r2SCAN+rVV10 predicts that Ir(111) on Ti-ended PbTiO3(100) (tetragonal perovskite structure) has an interface spacing of 2.10 Å.

r2SCAN+rVV10 predicts that the Nb3B4(001)/In6WO12(12-3-1) interface (remark: this method failed a lab check: work of separation) has a work of interfacial separation of 3.25 J/m².

r2SCAN+rVV10 with HSE06 band edges gives Fm-3m PrN(100) on Fd-3m Si(100), fit 3 (remark: 4f levels left out) a valence band step from Si to PrN of -0.573 eV and a conduction band step from Si to PrN of -1.27 eV.

r²SCAN gives Ni2ScSbO6 (R3) a magnetization M of 0.00 μ_B/atom.